Ta$_{2}$O$_{5}$ (ditantalum pentoxide) (Cmmm), (010) facet, film 19.5 angstroms in thickness by HSE06@PBE → VBM depth below vacuum 6.8 eV
RbBSe$_{3}$ (P2$_{1}$/c), (010) facet, film 12.3 angstroms in thickness by revPBE+D3(BJ) → VBM depth below vacuum 3.6 eV
SnBaF4 (#129), 2D sheet, 2L by PBEsol+D3(BJ) → VBM depth below vacuum 5.6 eV
LaAsO$_{3}$ (P2$_{1}$/m), (001) facet, film 12.1 angstroms in thickness by GGA-PBE → VBM depth below vacuum 5.0 eV
AgBaO$_{2}$ (Cmcm), (001) facet, film 8.7 angstroms in thickness by GGA-PBE → VBM depth below vacuum 4.2 eV
cubic boron monoarsenide (F-43m), (110) facet, film 6.8 angstroms in thickness by PBE+D3(BJ) → VBM depth below vacuum 5.2 eV
monoclinic HfO2 (P21/c), (010) surface, 5.2 Å film by HSE → VBM depth below vacuum 4.8 eV
SiO$_{2}$ (silicon(IV) oxide), (0001) thin film, roughly 7 angstroms thick by r²SCAN → VBM depth below vacuum 8.8 eV